DFT results

InGaZnO4 in a low-density amorphous state at 5.53 g/cm³, H atom (of a hydroxyl; nearest O at 0.965 and 2.54 Å; its O has In at 2.19 Å (which has 6 O), In at 2.20 Å (6 O)) at interstitial H (charge +1; as a hydroxyl; nearest metals In at 2.7 Å, In at 2.7 Å, Ga at 2.9 Å, In at 3.6 Å and Ga at 4.0 Å) / LAK on r2SCAN geometries (remark: such values missed their lab check, which had only other elements; a learned potential made the glass) / ²H QCC (C_Q): 0.308 MHz / asymmetry parameter of the nuclear quadrupole interaction: 0.04